Formula; Symmetry; Case; Theory; Remark; Result
ZnO (zinc oxide); P63mc; wurtzite, uniaxial tension along [2-1-10], all other stress components relaxed; r²SCAN; this method missed its lab check; "ideal tensile strength σ_ideal at the first Cauchy stress maximum 15.9 GPa; ideal strength normalized by Young's modulus 0.133"
RhIn3; P42/mnm; r2SCAN lattice parameters and atomic positions; HSE06 + Boltzmann transport with a constant mean free path; "the same calculation in r2SCAN missed its lab check; a component's sign depends on the scattering that is assumed"; "normal Hall coefficient at 295 K (low field along a, negative for n-type conduction) 5.49 ×10⁻¹⁰ m³/C; 295 K low-field ordinary Hall coefficient (B along c, electrons negative, holes positive) -17.6 ×10⁻¹⁰ m³/C; ordinary Hall effect (OHE) coefficient averaged over orientations at 295 K (weak field, negative for electrons) -2.21 ×10⁻¹⁰ m³/C"
gaseous Ta(O)H; -; name: hydridooxotantalum; ωB97M-V//ωB97X-D3(BJ); "not checked against measurements; a ground state's spin is unsure"; "IE_v 7.85 eV; adiabatic ionization energy (AIE) 7.74 eV; vertical first electron affinity 1.32 eV; adiabatic electron affinity Eea 1.37 eV"
Si3N4 (silicon nitride); P63/m; structure type: β-Si3N4, uniaxial loading ⊥ (0001), zero lateral strain; r²SCAN; -; volumetric strain at a tensile strain of 36% 36.0 %
Ge substituting for one Pd atom at a depth of 3.9 Å in Pd(100); -; -; rev-vdW-DF2; -; "height of Ge relative to the top atomic plane of the clean surface -3.86 Å; off-center displacement of Ge 0.02 Å; r(Ge–nearest Pd) 2.72 Å; Bader charge of the germanium atom 0.57 e; greatest distance moved by a host atom 0.04 Å"
3C-SiC; F-43m; Y on Si's site, charge -1, no free-carrier scattering, 1e20 defects/cm³; HSE06 (partly with r²SCAN force constants) + T-matrix and Boltzmann transport; "the same calculation in r2SCAN missed its lab check on dopants that give free carriers; may not be converged in the phonon mesh; from a small supercell, whose images affect the defect strongly"; phonon thermal conductivity at 300 K with the defect's mass mismatch but unchanged force constants 246 W/mK
the reaction CH2NCH2* → CH2NCH* + H* on Al/Co-terminated CoAl(110); -; -; harmonic transition-state theory on optB88-vdW//rev-vdW-DF2; the same calculation in rev-vdW-DF2 missed its lab check on barriers; "log10 of the forward rate constant in s⁻¹ at 200 °C 7.4; log10 of the forward rate constant in s⁻¹ at 300 °C 8.4; log10 of the forward rate constant in s⁻¹ at 400 °C 9.1; log10 kb (s⁻¹ per site, unit coverages) at 300 °C 6.1"
GaN(0001), with OH on three in four of the top Ga atoms and H2O on the rest, after replacing 2.9 OH per nm² by F; -; removal of one surface atom as GaF3(g), 1.05 nm² cell; rev-vdW-DF2//r²SCAN+rVV10; "not checked against measurements; an upper bound; the polar slab has an unscreened field; the starting surface has a lower form"; E_removal (easiest site found, any ligands from the surface) 6.92 eV
the gas-phase reaction Mo(cyclo[CH2CHCHCHCHCHCH])(CO)2 + SiH3NHSiH3 → MoH(cyclo[CH2CHCHCHCHCHCH])(N(SiH3)2)(CO)2; -; "second reactant: a molecular model of an imide bridge; surface modeled: silicon nitride"; PBE0-D3(BJ)//ωB97X-D3(BJ); not checked against measurements; enthalpy of reaction at 298 K -45.4 kJ mol⁻¹
N-doped 4H-SiC (P6₃mc, 1.56% of Si sites substituted, 7.6×10²⁰ cm⁻³); -; periodic neutral impurity centers of C1h symmetry, pseudo-cubic site with a first shell of 4 C, pristine r2SCAN lattice vectors, non-SOC calculation; r²SCAN; "not checked against measurements; another form is close in energy, and other methods may prefer it"; "calculated mean energy of the lowest minority-spin impurity band in the gap (above the valence band edge) 0.21 eV; calculated bottom of the lowest minority-spin impurity band in the gap (above the valence band edge) 0.07 eV; calculated top of the lowest minority-spin impurity band in the gap (above the valence band edge) 0.38 eV; filling fraction of the lowest-lying minority-spin impurity band within the gap 100 %; share on N of the lowest minority-spin impurity band in the gap 19 %; contribution of the neighbors of N to the lowest minority-spin impurity band in the gap 25 %"
gaseous HfF3(NH2); -; name: amidotrifluorohafnium; ωB97M-V without VV10//ωB97X-D3(BJ); -; magnitude of the dipole moment 2.39 D
Σ35 (513)[11-2] symmetric tilt grain boundary in CsCl-type IrAl; -; -; r²SCAN; not checked against measurements; work of separation 3.18 J/m2
the gas-phase ion-pair formation e⁻ + PHEt → PEt⁺ + H⁻ + e⁻; -; -; PBE0-D3(BJ)//ωB97X-D3(BJ); not checked against measurements; thermochemical threshold at 0 K 10.60 eV
bare W(110) surface; -; "tetrakis(dimethylamido)zirconium adsorbed on a full inhibitor layer of acetic acid (bound by AcOH → C2H3O2* + ½ H2; 7.4 per nm²), less one molecule per cell,, surface cell area 1.48 nm²"; r²SCAN+rVV10; -; "closest-contact distance r_min from adsorbate H to inhibitor H 2.22 Å; vertical position of the precursor's Zr atom relative to the topmost non-hydrogen atom of the unperturbed layer, positive above 4.0 Å; net Bader charge on the adsorbed molecule 0.01 e"
gaseous TiF(NMe2)3; -; -; PBE0-D3(BJ); -; "magnitude of the dipole moment 2.25 D; highest occupied molecular orbital (HOMO) energy -6.18 eV; calculated ΔE_HOMO-LUMO 5.61 eV; zero-point correction 648.9 kJ mol⁻¹; standard absolute molar entropy, 298 K 537 J/(mol K); harmonic wavenumber of the most intense infrared absorption 2976 cm^-1"
Ta2Si; I4/mcm; interstitial Ta; r²SCAN; "not checked against measurements; its lowest form is Ta on Si's site plus Si interstitial"; "E_f,eff (300 °C, stoichiometric composition) 7.52 eV; pairing energy (Ta on Si's site and Si interstitial, positive = bound) 1.44 eV"